DFT results

We ran DFT (r2SCAN) on Sn substituting for Ga (SnGa) in cubic ordered In0.25Ga0.75As (P-43m) (sublattice concentration 1/12) and found that its lattice constant a is 5.827 Å, its mean distance from the doped site to its 4 nearest neighbours is 2.662 Å and its change in volume per atom is 2.517 %.
When an ultrathin sheet of 2H-WSSe (P63mc) (layer count 3) is calculated with rev-vdW-DF2 (remark: doubtful), the mean electron mass is 0.62 electron masses.
When tetragonal Lu2VAsS8 (I-4m2) is calculated with DFT-PBEsol (remark: doubtful: the cell and its end members may not have kept one structure), the energy of mixing from LuVS4 and LuAsS4 in the I41/amd structure is -0.812 meV/atom.
When TaVN2 (P-6m2) is calculated with DFT-PBE, the bulk modulus is 324 GPa.
When zinc-blende InP (F-43m) is calculated with hybrid DFT (HSE06), the calculated band gap is 1.61 eV. As measured, InP (F-43m) has a band gap of 1.41 eV (direct).
When cubic ordered Al2Mg0.5Zn0.5O4 (F-43m) is calculated with r2SCAN+D3(BJ) (remark: doubtful), the hole mass (harmonic mean over directions) is 1.105 m_e.
We ran PBE+D3(BJ) on a neutral Sb vacancy (site 2 of 3) in BiSb7 (R3m) (32-atom cell, Sb-rich) (remark: doubtful: it includes the strain energy of another functional's geometry) and found that its defect formation energy is 1.96 eV.
When an ultrathin sheet of monoclinic HfSSe (C2/m) (layer count 2) is calculated with PBE+D3(BJ), the electron affinity is 5.17 eV.